Calculated properties

| Compound | Space group | Case | Functional | Remark | Result |
|---|---|---|---|---|---|
| beta-nickel hydride | - | neutral hydrogen vacancy, 32-atom cell, H-rich | DFT (PBE) | doubtful: it includes the strain energy of another functional's geometry | formation enthalpy 0.03 eV |
| Ca3Sr | Pm-3m | - | DFT-LDA | - | mean atomic volume 39.6 Å^3/atom |
| orthorhombic ordered Ta₁.₅Nb₁.₅W | Pmmm, no. 47 | - | DFT-LDA | - | D(E) averaged from about 0.4 eV below to about 0.4 eV above E_F 1.040 states/eV per atom; mixing energy relative to Ta₃W₅ and Ta₃Nb₅ in the Pmmm structure 8.859 meV per atom |
| orthorhombic cesium telluride (010) surface | Pnma, no. 62 | 8.6 Å film | DFT (PBEsol) | - | surface energy per unit area 0.21 J/m^2 |
| L12 AgAu₃ | Pm-3m, no. 221 | - | WC | - | D(E) averaged from about 0.4 eV below to about 0.4 eV above E_F 0.276 states/eV per atom; alloy formation energy referenced to the Fm-3m phases of silver and gold -47.36 meV per atom |
| boron nitride | - | oxygen replacing nitrogen in a sheet, 1 in 16 | HSE06 hybrid DFT | - | E_vac − E_F 2.15 eV |
| CdI2 | R3m | sheet, 3 layers | r²SCAN+rVV10 | - | IP 6.57 eV |
| rhombohedral ordered Si₁.₅Ge₁.₅N₄ | R3, no. 146 | neutral hydrogen interstitial, 28-atom cell, from the pure elements | MACE-MPA-0 (machine-learned potential) | - | formation enthalpy -0.08 eV |
| wurtzite aluminum nitride | P6₃mc, no. 186 | tin replacing aluminum, 1 in 24 | DFT (PBEsol) | - | substitution energy 5.46 eV |
| monoclinic Sn₂Sb₂SeTe₄ | Cm, no. 8 | - | PET-OMat-S (machine-learned potential) | - | mean atomic volume 33.9 Å^3/atom |
| trigonal CrFeTe₂ | P3m1, no. 156 | - | PET-OMat-S (machine-learned potential) | - | G_H 30.91 GPa; E_VRH 76.99 GPa; C11 105.8 GPa; C12 41.59 GPa; C13 26.15 GPa; C33 69.29 GPa |
| orthorhombic Mn₂FeO₆ | Cmce, no. 64 | freestanding sheet, 1 layer | DFT-LDA | not the ground state; doubtful: it includes the strain energy of another functional's geometry | formation energy -1.71 eV per atom |